DFT results

Au1 Ga1 Li2 in F-43m (under 15 GPa pressure) was studied in PET-OMAD-S (machine-learned potential), where its lowest optical phonon at the zone centre (negative if imaginary) equals 192.1 cm⁻¹.
Sb2 Se2 Te1 in R-3m (+2% (0001) biaxial strain) was studied in PBE+D3(BJ), where its lowest optical phonon at the zone centre (negative if imaginary) equals 57.43 cm⁻¹.
Within GFN1-xTB (tight binding), ordered Ge0.75Sn0.25 in P-3m1 (-0.8% (0001) biaxial strain) is found to have a lowest optical phonon at the zone centre (negative if imaginary) of 26.66 cm⁻¹.
Within SevenNet-l3i5 (machine-learned potential), ordered Si0.1Ge0.9 in Imm2 is found to have a lowest optical phonon at the zone centre (negative if imaginary) of 64.11 cm⁻¹.
Within DFT-PBEsol, ordered Cd0.25Zn0.75S0.75Se0.25 in P3m1 (+4.5% (0001) biaxial strain) is found to have a lowest optical phonon at the zone centre (negative if imaginary) of 41.66 cm⁻¹.
Within GFN1-xTB (tight binding), 3C-SiC in F-43m (+2.4% uniaxial strain along [001]) is found to have a lowest optical phonon at the zone centre (negative if imaginary) of 674.4 cm⁻¹.
Ag1 Cl2 Na1 in P4/mmm was studied in MACE-MPA-0+D3(BJ) (machine-learned potential), where its lowest optical phonon at the zone centre (negative if imaginary) equals 50.60 cm⁻¹.
anti-K2NiF4-type Sr4P2O was studied in SevenNet-l3i5 (machine-learned potential), where its lowest optical phonon at the zone centre (negative if imaginary) equals 27.50 cm⁻¹.